First-principles data

| formula | system | method | remark | result |
|---|---|---|---|---|
| S_Al substitution at the CSL Σ5 (310)[001] symmetric tilt boundary in θ CuAl₂ | solute at its minimum-energy site, area per solute 0.91 nm² | r²SCAN | - | minimum S-Al distance from the solute 2.37 Å; S solute charge from Bader analysis -1.78 e; S solute Voronoi volume 16.5 Å^3 |
| S substituting for Al at the coincidence interface of Al-terminated θ-CuAl2(001) with two sheets of graphene | most stable site, one solute atom per 1.08 nm², matched at 3:20 surface cells, rotated by 15°, graphene strained by 3.5% and -0.4% | r2SCAN+rVV10 | an idealized interface, with no sites tried inside the graphene | minimum S-Al distance from the solute 2.29 Å; minimum S-Cu distance from the solute 2.34 Å; minimum S-C distance from the solute 2.97 Å; S solute Voronoi volume 21.2 Å^3 |